Computed values

wurtzite MgO with 8 Be for Mg in 16 formula units, lowest arrangement found, stress-free
functional: DFT-LDA
remark: not checked against measurements; the rock-salt cell is probably only metastable; the rock-salt cell is far from its ideal form; the wurtzite cell's phonons weren't tested
energy above the rock-salt phase: -139.3 meV per formula unit

wurtzite MgO with 2 Zn on Mg sites in a 16-formula-unit supercell, single SQS, relaxed to zero stress
functional: HSE06 on r2SCAN+rVV10 geometries
remark: not checked against measurements; the wurtzite cell's phonons weren't tested
energy above the rock-salt phase: 76.0 meV per formula unit